{"formula": "chalcopyrite beryllium silicon nitride", "case": "silicon self-interstitial", "xc": "r²SCAN with HSE06 band edges", "number of unpaired spins in charge state +4": 0.00, "number of unpaired spins in charge state +2": 0.00, "number of unpaired spins in charge state +1": 1, "number of unpaired spins in charge state 0": 0.00}
{"formula": "Ba(AsF6)2", "sg": "P1", "case": "Si on As's site, site 1a at 0.9 0.67 0.74", "xc": "DD-RSH-CAM", "remark": "further charges may be stable", "ε(-/0) − Ev [eV]": 5.67, "Ec − ε(-/0) [eV]": 7.39}
{"formula": "SrZnSbF", "sg": "P4/nmm", "case": "(101) facet, Sb termination above ZnF, from the bulk band edges", "xc": "HSE06", "E_vac − E_CBM [eV]": 3.83}
{"formula": "Co3Ru", "sg": "P-6m2", "case": "(10-10) facet, 2 Co termination above CoRu", "xc": "r2SCAN", "workfunction [eV]": 4.83}